Compound	Symmetry	Case	Functional	Remark	Result
HgNO$_{2}$	No. 14	at 1.5 GPa	r²SCAN+D3(BJ)	-	d$_{max}$ from O to its first coordination shell 1.266 angstrom; ΔV/V$_{0}$ -6.904 %
indium copper gallium oxide In$_{2}$CuGa$_{3}$O$_{6}$	No. 12	-1.5% biaxial strain in the (001) plane	DFT-r2SCAN	-	d$_{max}$ from O to its first coordination shell 2.224 angstrom; out-of-plane strain ε$_{⊥}$ for the (001) orientation 0.546 %
Ba3MoO6	C2/m	+0.75% biaxial strain in the (001) plane	DFT-r2SCAN	-	d$_{max}$ from O to its first coordination shell 1.934 angstrom; out-of-plane strain ε$_{⊥}$ for the (001) orientation -0.941 %
MoO$_{3}$-II	No. 11	+4.5% biaxial strain in the (001) plane	r²SCAN+rVV10	-	d$_{max}$ from O to its first coordination shell 2.002 angstrom; out-of-plane strain ε$_{⊥}$ for the (001) orientation -5.566 %
Rh2O3(II)-type In$_{2}$O$_{3}$	-	+4.5% biaxial strain in the (001) plane	DFT-r2SCAN	-	d$_{max}$ from O to its first coordination shell 2.402 angstrom; out-of-plane strain ε$_{⊥}$ for the (001) orientation -3.780 %
magnesium vanadium oxide MgV$_{2}$O$_{6}$	No. 12	+0.8% biaxial strain in the (001) plane	DFT-r2SCAN	doubtful: this method may have relaxed the cell to another structure than the given one	d$_{max}$ from O to its first coordination shell 2.307 angstrom; out-of-plane strain ε$_{⊥}$ for the (001) orientation -0.700 %
Lu2InSn3O6	C2/m	-3% biaxial strain in the (010) plane	DFT-r2SCAN	-	d$_{max}$ from O to its first coordination shell 2.233 angstrom; out-of-plane strain ε$_{⊥}$ for the (010) orientation 2.871 %
ordered Hf$_{0.5}$Zr$_{0.5}$GeO$_{4}$	No. 8	at 5 GPa	DFT-r2SCAN	-	d$_{max}$ from O to its first coordination shell 2.171 angstrom; ΔV/V$_{0}$ -2.444 %
SnSe$_{2}$O$_{6}$	No. 14	-2.4% biaxial strain in the (100) plane	DFT-HSE06	-	d$_{max}$ from O to its first coordination shell 1.703 angstrom; out-of-plane strain ε$_{⊥}$ for the (100) orientation 1.602 %
strontium oxide SrO$_{2}$	No. 63	-	DFT-r2SCAN	-	d$_{max}$ from O to its first coordination shell 1.496 angstrom
Sr$_{2}$GeO$_{4}$	No. 40	-2% biaxial strain in the (010) plane	DFT-r2SCAN	-	d$_{max}$ from O to its first coordination shell 1.768 angstrom; out-of-plane strain ε$_{⊥}$ for the (010) orientation 3.086 %
cesium oxide CsO	No. 64	+0.75% uniaxial strain along [010]	DFT-r2SCAN	-	d$_{max}$ from O to its first coordination shell 1.494 angstrom; average transverse strain -0.200 %
shcherbinaite (V$_{2}$O$_{5}$)	-	-0.5% biaxial strain in the (001) plane	DFT-r2SCAN	-	d$_{max}$ from O to its first coordination shell 2.024 angstrom; out-of-plane strain ε$_{⊥}$ for the (001) orientation 1.091 %
GeSe2O6	P21/c	-0.5% biaxial strain in the (100) plane	DFT-r2SCAN	-	d$_{max}$ from O to its first coordination shell 1.901 angstrom; out-of-plane strain ε$_{⊥}$ for the (100) orientation 0.195 %
HOF	No. 19	at 1 GPa	HSE06+D3	-	d$_{max}$ from O to its first coordination shell 0.992 angstrom; ΔV/V$_{0}$ -7.417 %
yttrium zirconium oxide YZr$_{4}$O$_{9}$	No. 1	-	DFT-r2SCAN	-	d$_{max}$ from O to its first coordination shell 2.726 angstrom
NS$_{2}$O	No. 2	at 8 GPa	r²SCAN+D3(BJ)	-	d$_{max}$ from O to its first coordination shell 1.471 angstrom; ΔV/V$_{0}$ -24.32 %
AuO2F6	P-1	-	r²SCAN+D3(BJ)	-	d$_{max}$ from O to its first coordination shell 1.135 angstrom
InNbO4	P2/c	at 4 GPa	DFT-HSE06	-	d$_{max}$ from O to its first coordination shell 2.135 angstrom; ΔV/V$_{0}$ -2.028 %
beta-C$_{2}$H$_{2}$O$_{4}$	-	at 3 GPa	r²SCAN+D3(BJ)	-	d$_{max}$ from O to its first coordination shell 1.223 angstrom; ΔV/V$_{0}$ -10.35 %
Bi$_{4}$Se$_{3}$O$_{4}$	No. 38	-3.6% biaxial strain in the (010) plane	DFT-HSE06	-	d$_{max}$ from O to its first coordination shell 2.383 angstrom; out-of-plane strain ε$_{⊥}$ for the (010) orientation 2.964 %
La6Te4SO	C2/m	at 4 GPa	DFT-r2SCAN	-	d$_{max}$ from O to its first coordination shell 2.708 angstrom; ΔV/V$_{0}$ -5.272 %
Ca$_{3}$GeO	No. 74	+0.75% biaxial strain in the (001) plane	DFT-HSE06	-	d$_{max}$ from O to its first coordination shell 2.386 angstrom; out-of-plane strain ε$_{⊥}$ for the (001) orientation -0.323 %
orthorhombic SnCd$_{2}$O$_{4}$	-	+1.5% uniaxial strain along [001]	DFT-r2SCAN	-	d$_{max}$ from O to its first coordination shell 2.443 angstrom; average transverse strain -0.460 %